2H-CuGaO2 (+2% strain applied along the [0001] axis) was studied in DFT (PBEsol), where its electron effective mass equals 0.44 mₑ.
Within hybrid DFT (HSE06), LiScHf2O6 [R3] is found to have an electron effective mass of 1.52 mₑ.